Computed values

When CuPI5 [P3] is calculated with HSE06+D3, the magnetic moment is 0.00 μB per atom.

When Hf2TaC [P63/mmc] is calculated with r2SCAN meta-GGA, the magnetic moment is 0.00 μB per atom.

When Cu2Sb-type MnAlGe [P4/nmm] is calculated with r2SCAN meta-GGA, the magnetic moment is 0.80 μB per atom. In experiments on MnAlGe (P4/nmm), the saturation moment per atom is 0.567 μB (Cu2Sb type, spontaneous moment).

When Ag₂MgSnTe₄ [I-42m, no. 121] is calculated with r2SCAN+rVV10, the magnetic moment is 0.00 μB per atom.

When TlFeI₃ [Pnma, no. 62] is calculated with r2SCAN+U+rVV10, the magnetic moment is 0.00 μB per atom.

When BePtSe3 [Cmcm] is calculated with r2SCAN+rVV10, the magnetic moment is 0.00 μB per atom.

We ran r2SCAN+rVV10 on HgSn₈ [R-3m, no. 166] and found that its magnetic moment is 0.00 μB per atom.

When PtAu₂ZrO₅ [Pmn2₁, no. 31] is calculated with r2SCAN meta-GGA, the magnetic moment is 0.00 μB per atom.